When Cu₂SnS₂Se (110) in Cmc2₁ (film 17.3 angstroms in thickness) is calculated with optB86b-vdW (remark: doubtful: it includes the strain energy of another functional's geometry), the surface energy per unit area is 0.55 J m⁻².